| Compound | Symmetry | Case | Theory | Remark | Surface energy σ [J/m2] | observed |
|---|---|---|---|---|---|---|
| galena (PbS) | - | (001)-oriented surface, 8.9 Å slab | PET-OMat-S (machine-learned potential) | - | 0.24 | - |
| ScNbGa2Sb2 | Amm2 | (010)-oriented surface, 5.9 Å slab | DFT-PBEsol | - | 1.22 | - |
| WCu | P4/nmm | (100)-oriented surface, 6.4 Å slab | DFT-PBEsol | - | 2.69 | - |
| PbSiC2 | P3m1 | (11-20)-oriented surface, 6.8 Å slab | rSCAN | doubtful: it includes the strain energy of another functional's geometry | 1.17 | - |
| corundum-type In2O3 | R-3c | (0001) surface, 9.7 Å film | DFT-PBE | doubtful: it includes the strain energy of another functional's geometry | 1.09 | - |
| 3C-AlN | - | (110)-oriented surface, 15.6 Å slab | SevenNet-l3i5+D3(BJ) (machine-learned potential) | - | 2.74 | - |
| rocksalt HfN | - | (001)-oriented surface, 13.6 Å slab | DFT-r2SCAN | doubtful: it includes the strain energy of another functional's geometry | 1.60 | - |
| CdZnS2 | R3m | (11-20) surface, 8.0 Å film | Stillinger-Weber (force field) | - | 1.01 | - |
| beta-Si3N4 | - | (0001)-oriented surface, 4.4 Å slab | DFT-PBEsol | - | 3.06 | Si3N4 (phase not stated): mean surface energy = 1.8 J/m² (powder, clean, not oxidised) |
| reidite (ZrSiO4) | - | (001)-oriented surface, 8.0 Å slab | DFT-PBE | - | 0.84 | - |
| NdNi2Si2 | I4/mmm | (100)-oriented surface, 4.0 Å slab | PET-OMat-S (machine-learned potential) | - | 1.49 | - |
| Sc4AlN5 | C2/m | (100)-oriented surface, 4.5 Å slab | PET-OMat-S (machine-learned potential) | - | 3.11 | - |
| Sc2InN3 | Immm | (001) surface, 19.4 Å film | rev-vdW-DF2 | doubtful: it includes the strain energy of another functional's geometry | 2.84 | - |
| RbKS3 | Cmc21 | (100) surface, 14.7 Å film | SCAN | doubtful: it includes the strain energy of another functional's geometry | 0.31 | - |
| TiNi2Al3 | P-3m1 | (10-10) surface, 7.2 Å film | r2SCAN+rVV10 | doubtful: it includes the strain energy of another functional's geometry | 1.62 | - |
| OsRuAl4 | C2/m | (110)-oriented surface, 5.9 Å slab | PET-OMAD-S (machine-learned potential) | - | 2.36 | - |
| B11 TiCu | - | (001)-oriented surface, 5.8 Å slab | WC | doubtful: it includes the strain energy of another functional's geometry | 2.88 | - |
| Mg2AsI | R3m | (11-20) surface, 11.0 Å film | DFT-PBEsol | - | 0.35 | - |
| ScZrGa2 | Pmmm | (110)-oriented surface, 4.8 Å slab | DFT-PBEsol | - | 1.50 | - |
| AgCu2Al3O6 | C2/m | (100)-oriented surface, 12.9 Å slab | DFT-PBEsol | - | 2.81 | - |
| LiMg2Sn | Cm | (010)-oriented surface, 9.7 Å slab | PBE+D3(BJ) | doubtful: it includes the strain energy of another functional's geometry | 0.82 | - |
| AlSb | F-43m | (110) surface, 6.5 Å film | PET-OMAD-S (machine-learned potential) | - | 0.62 | - |
| Ga3PAsSb | Imm2 | (010)-oriented surface, 4.1 Å slab | WC | doubtful: it includes the strain energy of another functional's geometry | 0.57 | - |
| RhCo | P-6m2 | (11-20) surface, 8.0 Å film | DFT-PBE | - | 2.32 | - |
| hexagonal Ni3Sn | - | (0001)-oriented surface, 4.2 Å slab | PET-OMat-S (machine-learned potential) | - | 1.33 | - |
| MgO | - | (110)-oriented surface, 4.5 Å slab | PBE+D3(BJ) | doubtful: it includes the strain energy of another functional's geometry | 2.76 | MgO (Fm-3m): surface energy = 1.2 J/m² (single crystal, solid-vapour) |
| MgZnO2 | R3m | (11-20)-oriented surface, 9.8 Å slab | DFT-r2SCAN | doubtful: it includes the strain energy of another functional's geometry | 1.30 | - |
| LiAg2Cd | Fm-3m | (110)-oriented surface, 9.4 Å slab | revPBE+D3(BJ) | doubtful: it includes the strain energy of another functional's geometry | 1.33 | - |
| orthorhombic Ni2Si | - | (100)-oriented surface, 7.5 Å slab | MACE-MPA-0 (machine-learned potential) | - | 1.89 | - |
| Ge2N2O | Cmc21 | (110)-oriented surface, 4.9 Å slab | DFT-r2SCAN | - | 1.47 | - |
| V2WC3 | P-62c | (10-10)-oriented surface, 12.8 Å slab | DFT-PBEsol | - | 3.20 | - |
| In4GaAs2Sb3 | R3m | (11-20)-oriented surface, 9.0 Å slab | revPBE+D3(BJ) | doubtful: it includes the strain energy of another functional's geometry | 0.56 | - |